{"compound": "vanadium disilicide", "space_group": "P6222", "system": "vanadium monovacancy (v_V)", "method": "RPBE + dilute-defect thermodynamics with r²SCAN vibrations", "remark": "the same calculation in r2SCAN missed its lab check on diffusion in compounds", "log10 of the equilibrium defect concentration per lattice site at 400 °C in the stoichiometric crystal": -13.3, "base-10 logarithm of the equilibrium number of defects per lattice site at 400 °C in off-stoichiometric material with 0.2 at.% excess silicon": -2.5, "base-10 logarithm of the equilibrium number of defects per lattice site at 400 °C in off-stoichiometric material with 0.2 at.% excess vanadium": -20.6}
{"compound": "dihafnium silicide", "space_group": "I4/mcm", "system": "Si on the Hf site (Si_Hf)", "method": "RPBE + dilute-defect thermodynamics with r²SCAN vibrations", "remark": "not checked against measurements", "log10 of the equilibrium defect concentration per lattice site at 400 °C in the stoichiometric crystal": -17.6, "base-10 logarithm of the equilibrium number of defects per lattice site at 400 °C in off-stoichiometric material with 0.2 at.% excess hafnium": -39.2, "base-10 logarithm of the equilibrium number of defects per lattice site at 400 °C in off-stoichiometric material with 0.2 at.% excess silicon": -2.7}
{"compound": "scandium trialuminide", "space_group": "Pm-3m", "system": "Al monovacancy (V_Al)", "method": "PBEsol + dilute-defect thermodynamics with r²SCAN vibrations", "remark": "the same calculation in r2SCAN missed its lab check on diffusion in compounds", "log10 of the equilibrium defect concentration per lattice site at 400 °C in the stoichiometric crystal": -9.5, "base-10 logarithm of the equilibrium number of defects per lattice site at 400 °C in off-stoichiometric material with 0.2 at.% excess aluminum": -11.8, "base-10 logarithm of the equilibrium number of defects per lattice site at 400 °C in off-stoichiometric material with 0.2 at.% excess scandium": -7.4}
{"compound": "CuAl", "space_group": "C2/m", "system": "Cu on the Al site (Cu_Al), Wyckoff multiplicity 4, site symmetry m, lowest such form found, β = 125°", "method": "PBEsol + dilute-defect thermodynamics with r²SCAN vibrations", "remark": "not checked against measurements", "log10 of the equilibrium defect concentration per lattice site at 400 °C in the stoichiometric crystal": -6.1, "base-10 logarithm of the equilibrium number of defects per lattice site at 400 °C in off-stoichiometric material with 0.2 at.% excess aluminum": -7.3, "base-10 logarithm of the equilibrium number of defects per lattice site at 400 °C in off-stoichiometric material with 0.2 at.% excess copper": -5.1}
{"compound": "Al5W", "space_group": "P6322", "system": "Al vacancy, site of multiplicity 6 and symmetry .2.", "method": "r²SCAN + dilute-defect thermodynamics with r²SCAN vibrations", "remark": "this method missed its lab check on diffusion in compounds", "log10 of the equilibrium defect concentration per lattice site at 400 °C in the stoichiometric crystal": -10.1, "base-10 logarithm of the equilibrium number of defects per lattice site at 400 °C in off-stoichiometric material with 0.2 at.% excess aluminum": -11.4, "base-10 logarithm of the equilibrium number of defects per lattice site at 400 °C in off-stoichiometric material with 0.2 at.% excess tungsten": -8.5}
{"compound": "zirconium monosilicide", "space_group": "Cmcm", "system": "Zr_Si–Si_i complex, most stable configuration found", "method": "RPBE + dilute-defect thermodynamics with r²SCAN vibrations", "remark": "not checked against measurements", "log10 of the equilibrium defect concentration per lattice site at 400 °C in the stoichiometric crystal": -52.9, "base-10 logarithm of the equilibrium number of defects per lattice site at 400 °C in off-stoichiometric material with 0.2 at.% excess silicon": -61.3, "base-10 logarithm of the equilibrium number of defects per lattice site at 400 °C in off-stoichiometric material with 0.2 at.% excess zirconium": -40.0}
{"compound": "calcium disilicide", "space_group": "R-3m", "system": "interstitial Si (Si_i), silicon split-interstitial pair centered on an silicon lattice site, approx. ⟨010⟩-oriented", "method": "r²SCAN + dilute-defect thermodynamics with r²SCAN vibrations", "remark": "not checked against measurements", "log10 of the equilibrium defect concentration per lattice site at 400 °C in the stoichiometric crystal": -15.2, "base-10 logarithm of the equilibrium number of defects per lattice site at 400 °C in off-stoichiometric material with 0.2 at.% excess calcium": -19.6, "base-10 logarithm of the equilibrium number of defects per lattice site at 400 °C in off-stoichiometric material with 0.2 at.% excess silicon": -13.0}
{"compound": "cobalt disilicide", "space_group": "Fm-3m", "system": "Co on the Si site (Co_Si)", "method": "PBEsol + dilute-defect thermodynamics with r²SCAN vibrations", "remark": "not checked against measurements; the vibrations may not be converged with the k-points", "log10 of the equilibrium defect concentration per lattice site at 400 °C in the stoichiometric crystal": -20.2, "base-10 logarithm of the equilibrium number of defects per lattice site at 400 °C in off-stoichiometric material with 0.2 at.% excess cobalt": -14.9, "base-10 logarithm of the equilibrium number of defects per lattice site at 400 °C in off-stoichiometric material with 0.2 at.% excess silicon": -24.0}